Calculations on the band of the Si-O stretch of O bonded to Hf and Si (mixed with the Hf-O stretch of O bonded to Hf and Si; one mode per cell) at the reacting site after the step Hf-O-H* + ZrCl4 → Hf-O-ZrCl3* + HCl (earlier: HfCl4 binds at O-H and loses Cl as HCl, then H2O replaces the grafted group's Cl with OH, releasing HCl (three times)) on α-cristobalite SiO2(101) with 4.9 single silanols per nm² (1.6 nm² cell) with rev-vdW-DF2 (remark: not checked against measurements; the product may have lower forms) yield a surface-normal component of the infrared intensity per cell of 260 km/mol.
Calculations on the band of the wag of SbH2 bonded to Si (one mode per cell) at the reacting site after the step SbH3(g) → SbH2* + H* (at the two atoms of one dimer (bare Si and bare Si)) on (2×1) reconstruction of clean Si(001) (A_cell = 2.4 nm²) with r2SCAN+rVV10 (remark: not checked against measurements; this method's intensities are noisy on Si and Ge, and weak ones by twofold or more; the product may have lower forms) yield a surface-normal component of the infrared intensity per cell of 12 km/mol.